Simulation summary

* Sr4Zn3GaH4 in Pm, #6: DFT (r2SCAN) E_f -0.4 eV/atom
* Ca5B4TeO14 in P4/mnc, #128: DFT (r2SCAN) E_f -2.8 eV/atom
* HfZr3C2 in P-3m1, #164: DFT (r2SCAN) E_f -0.7 eV/atom
* Ag2ZnSiTe4 in I-4, #82: HSE06+D3 E_f -0.2 eV/atom